Crystal; Space group; Case; Theory; Remark; E_surf [J m⁻²]
Cu2GeS3(010); Imm2; film 11.0 angstroms in thickness; r²SCAN; -; 0.38
SrNiCu2(10-10); R-3m; film 4.7 angstroms in thickness; r²SCAN; -; 1.18
Hf4C3N(110); P4/mmm; film 4.6 angstroms in thickness; SOGGA; doubtful: it includes the strain energy of another functional's geometry; 2.17
La6PAs5(010); C2/m; film 6.5 angstroms in thickness; SevenNet-l3i5 (machine-learned potential); -; 1.07
Hf2NiC(001); Cmcm; film 5.1 angstroms in thickness; r²SCAN; -; 2.82
NiCu5(11-20); P-3m1; film 5.0 angstroms in thickness; HSE12s; doubtful: it includes the strain energy of another functional's geometry; 1.37
BaCaS2(11-20); P63/mmc; film 8.3 angstroms in thickness; LDA; doubtful: it includes the strain energy of another functional's geometry; 0.82
KGeTe3(001); P-1; film 6.5 angstroms in thickness; r2SCAN+rVV10; -; 0.33
tetragonal NaAlH4(101); -; film 4.5 angstroms in thickness; r2SCAN+D3(BJ)-ATM; -; 0.25
Ta2WGe6(001); C222; film 6.7 angstroms in thickness; rev-vdW-DF2; doubtful: it includes the strain energy of another functional's geometry; 1.81
GaAlSb2(100); Pca21; film 15.0 angstroms in thickness; HSEsol; doubtful: it includes the strain energy of another functional's geometry; 0.48
ErAu4(101); I4/m; film 3.5 angstroms in thickness; PET-OMat-S (machine-learned potential); -; 1.00
Mn2FeB2; P4/mbm; (101) surface, 9.0 Å film; PBEsol; -; 3.52
Ag3Al(11-20); P-6m2; film 8.7 angstroms in thickness; r²SCAN; -; 1.10
AlSnO3(10-11); P-31m; film 10.8 angstroms in thickness; r2SCAN+D3(BJ)-ATM; -; 1.69
NiGaO3; R-3; (110) surface, 8.0 Å film; HSE03; doubtful: it includes the strain energy of another functional's geometry; 1.31
Co4PdNi3; C2/m; (010) surface, 6.3 Å film; r²SCAN; -; 2.25
HfZr3NbN5(110); I4mm; film 4.5 angstroms in thickness; HSE06; doubtful: it includes the strain energy of another functional's geometry; 1.54
Pd8InSn2(001); Immm; film 18.2 angstroms in thickness; N12; doubtful: it includes the strain energy of another functional's geometry; 1.44
Ru2Si; C2/m; (001) surface, 10.8 Å film; r²SCAN; -; 2.58
InGa4N2As3(11-20); R3m; film 7.4 angstroms in thickness; SevenNet-0 (machine-learned potential); -; -0.05
Ti2NbIn(001); Cmcm; film 7.1 angstroms in thickness; PBEsol; -; 2.01
Co2Sn3; P63/mmc; (0001) surface, 6.3 Å film; r²SCAN; -; 0.80
Zn6S5Te(100); C2; film 17.4 angstroms in thickness; r²SCAN; -; 0.53
Mo2Ru3Ni(11-20); P3m1; film 8.1 angstroms in thickness; vdW-DF3-opt1; doubtful: it includes the strain energy of another functional's geometry; 3.02
Rb2CdZn2O4(110); C2/m; film 13.1 angstroms in thickness; PBEsol; doubtful: the reference from which the result counts may be unsound; 0.47
RbNiBr3; P63/mmc; (11-20) surface, 14.5 Å film; r²SCAN; not the ground state; 0.16
CsPo; P63/mmc; (11-20) surface, 9.3 Å film; PBEsol+D3; -; 0.32
Ni3Sn4(0001); R-3m; film 8.7 angstroms in thickness; PBEsol; -; 0.90
SrY2F8(001); C2; film 5.1 angstroms in thickness; r2SCAN+SOC; doubtful: it includes the strain energy of another functional's geometry; 0.60
HfTiNiSi2(100); I-4m2; film 7.6 angstroms in thickness; GAM; doubtful: it includes the strain energy of another functional's geometry; 2.03
Hf2CSn(11-20); R3m; film 4.9 angstroms in thickness; HSE06; doubtful: it includes the strain energy of another functional's geometry; 2.20